Simulation summary

Crystal & Theory & Remark & Result \\
\hline
Y3Si5 on Si, 3/3 Sn in plane 1, doped to 3 × 10²⁰ cm⁻³ & PBE & - & work per unit area to separate the interface into two free surfaces 2.56 J m⁻² \\
Si-terminated 3C-SiC(111) surface with 2/3 ML F and 1/3 ML OH & PBEsol & counted from the hydrogen-terminated face & change in surface stress (Δf) -0.0377 N/m \\